Simulation summary

Task: estimate the r2SCAN+rVV10 result for YBiO$_{2}$I$_{2}$ (P4mm, no. 99).
Answer: ρ 6.72 g/cm^3, energy relative to competing phases 20 meV atom⁻¹ and E$_{coh}$ 4.65 eV per atom

Q: What does G0W0 from r2SCAN, before the exciton give for double perovskite Ba$_{2}$CaTeO$_{6}$?
A: The calculated G₀W₀ quasiparticle gap (excitonic effects neglected) is 5.96 eV.

Q: What does r2SCAN+U give for Sr$_{2}$NiPoO$_{6}$ (I4/m, no. 87)?
A: The ρ is 6.79 g/cm^3 and the energy relative to competing phases is -7 meV atom⁻¹.

Task: estimate the r2SCAN+rVV10 result for IrTe$_{2}$Br (Pmma, no. 51).
Answer: atomic volume 29.5 A^3/atom

Task: estimate the r2SCAN+U+rVV10 result for VMoCl6 (F222).
Answer: E$_{form}$ -1.40 eV per atom

Task: estimate the r²SCAN result for CaBe2N2 (I4/mmm).
Answer: average sound velocity v$_{m}$ 5.37 km s⁻¹, max. P-wave velocity V$_{P}$ over all directions 11.30 km s⁻¹, slowest speed of sound in any crystal direction 3.12 km s⁻¹, polycrystalline acoustic impedance 29.3 MRayl and minimum lattice thermal conductivity at 300 K (Cahill model) 1.67 W m⁻¹ K⁻¹

Q: What does the learned potential PET-MAD, at its own relaxed structure and not DFT's give for the cesium gold chloride CsAuCl$_{2}$ (Amm2, no. 38)?
A: The MLFF-relaxed volume is 33.59 A^3/atom, the E$_{form}$ (relaxed and evaluated with an ML potential) is -1.268 eV per atom and the energy above the hull after geometry optimization with a machine-learning force field alone is 96 meV atom⁻¹.

Task: estimate the r²SCAN result for Ra2MgUO6 (radium magnesium uranium oxide) (Fm-3m).
Answer: ρ 8.76 g/cm^3, energy relative to competing phases -25 meV atom⁻¹ and E$_{coh}$ 5.96 eV per atom

Task: estimate the GGA-PBE result for tetragonal zirconium oxysulfide (P4/nmm, no. 129).
Answer: E$_{form}$ -2.48 eV per atom

Q: What does GGA-PBE give for intermetallic Y$_{2}$Cu$_{3}$Be$_{14}$ (R3m, no. 160)?
A: The atomic volume is 10.8 A^3/atom.

Task: estimate the r²SCAN result for NaAlGeO$_{4}$ (Pnma, no. 62) (nonmagnetic calculation).
Answer: ρ 4.74 g/cm^3 and E$_{coh}$ 5.24 eV per atom

Task: estimate the r2SCAN+U result for Co$_{2}$(PO$_{4}$)(OH) (cobalt hydroxyphosphate) (Cc, no. 9).
Answer: E$_{form}$ -1.76 eV per atom